We ran DD-RSH-CAM on monoclinic Ga2Ag2S3Te in C2, monoclinic (+1.5% biaxial strain in the (001) plane) and found that its calculated band gap is 2.2 eV.
When tetragonal InSc2MgN in P4/mmm, tetragonal is calculated with DFT (PBEsol), the elastic constant C33 is 154.0 GPa, the elastic constant C44 is 90.26 GPa, the Drude plasma energy (in the basal plane) is 1.589 eV, the resistivity times mean free path, ρλ (mean over directions) is 82.23 10⁻¹⁶ Ω m², the resistivity times mean free path, ρλ (in the basal plane) is 66.31 10⁻¹⁶ Ω m² and the Poisson's ratio (Hill average) is 0.192.